a-Hf₀.₉La₀.₁O₁.₉₅/GaAs gate stack | r2SCAN with hybrid band edges (remark: a learned potential made the glass; this method failed its lab check) | E_c(insulator) - E_c(semiconductor) 1.984 eV | E_v(semiconductor) - E_v(insulator) 2.861 eV
hexagonal LaZn₅(101̄0) contact on tetragonal Cu₂CdSnS₄(001) | r2SCAN+rVV10 with HSE06 band edges (remark: this method failed a lab check: a barrier's change between two metals on one substrate) | Schottky barrier height for electrons 0.32 eV | Schottky barrier height for holes 0.75 eV
Pca21 HfO2(110) on Pnma ThS2(011) | r2SCAN+rVV10 | ideal work of separation (W_sep) 1.63 J/m^2 | smallest cross-interface atomic separation 2.12 Å | dipole-induced potential shift at the interface -1.86 eV
P-3m1 HfSe2(0001) on Pc Ag2ZnSiS4(010) | r2SCAN+rVV10 with HSE06 band edges | E_v(film) - E_v(substrate) 0.34 eV | E_c(film) - E_c(substrate) -1.64 eV
Se-doped Er₃Si₅(0001)/Si(111) interface (Se on Si site), incorporated dose: 1.3x10^14 at/cm2 | r²SCAN (remark: a lone dopant may differ; an idealized interface; this method failed its lab check) | E(impurity at interface) − E(impurity in bulk Si) -1.73 eV | bulk-to-interface segregation energy ΔE_seg (Er₃Si₅ bulk reference) 0.87 eV | partitioning energy (bulk Er₃Si₅ minus bulk Si) -2.60 eV | change in n-type Schottky barrier height (doped − undoped) -0.03 eV
B2 TbZn(100) contact on hexagonal CaTa₄O₁₁(112̄2) | r2SCAN+rVV10 with HSE06 band edges (remark: this method failed a lab check: a barrier's change between two metals on one substrate; 4f levels left out) | Schottky barrier height for electrons 0.83 eV | Schottky barrier height for holes 4.12 eV
cubic GaP(110) grown on tetragonal AlInP₂(100) [zincblende (110)] | r2SCAN+rVV10 (remark: not checked against measurements) | E_v(film) - E_v(substrate) 0.10 eV | E_c(film) - E_c(substrate) 0.07 eV
CaZr₀.₂₅Ti₀.₇₅O₃/La₀.₅Bi₀.₅GaO₃ heterojunction, coherently strained to (001)-oriented K₀.₅Na₀.₅TaO₃ | a dielectric-dependent hybrid with spin–orbit coupling | E_v(first layer) - E_v(second layer) -0.721 eV | calculated energy gap of the first layer 4.018 eV | calculated energy gap of the second layer 4.134 eV
trigonal Ta₂C(011̄1) covered by rutile-type RuO₂(101) | r2SCAN+rVV10 | ideal work of separation (W_sep) 3.81 J/m^2 | smallest cross-interface atomic separation 1.89 Å | work function difference (film minus the substrate) 0.67 eV
rhombohedral RbLaSe₂(0001) grown on rhombohedral LaCuO₂(011̄2) | r2SCAN+rVV10 with HSE06 band edges | E_v(film) - E_v(substrate) 1.91 eV | E_c(film) - E_c(substrate) 0.97 eV
tetragonal Cu₂CdSiTe₄(110) covered by cubic BAs(110) | r2SCAN+rVV10 | ideal work of separation (W_sep) 0.59 J/m^2 | smallest cross-interface atomic separation 2.12 Å | dipole-induced potential shift at the interface 0.12 eV
I-42d CdGeAs2(100) on I-42d MgGeP2(001) | r2SCAN+rVV10 with HSE06 band edges (remark: not checked against measurements) | E_v(film) - E_v(substrate) 0.74 eV | E_c(film) - E_c(substrate) -0.90 eV
tetragonal Hf₃Si₂(100) contact on tetragonal CuAlS₂(101) | r2SCAN+rVV10 with HSE06 band edges (remark: this method failed a lab check: a barrier's change between two metals on one substrate) | Schottky barrier height for electrons 1.33 eV | Schottky barrier height for holes 1.80 eV
a-B₀.₈Si₀.₂O₁.₆/monolayer MoS₂ gate stack | r2SCAN with hybrid band edges (remark: a learned potential made the glass; this method failed its lab check) | E_c(insulator) - E_c(semiconductor) 3.553 eV | E_v(semiconductor) - E_v(insulator) 4.742 eV
Ag(001)/PbO(001) stack | r2SCAN+rVV10 (remark: this method failed a lab check: a work of adhesion's change between two substrates) | separation work 0.62 J/m^2 | work of adhesion (capped at twice the metal surface energy) 0.62 J/m^2 | θ_c 121 deg
cubic K₂SiF₆(110) covered by rhombohedral Ni₃C(101̄4) | r2SCAN+rVV10 (remark: this method failed a lab check: work of separation) | ideal work of separation (W_sep) 0.40 J/m^2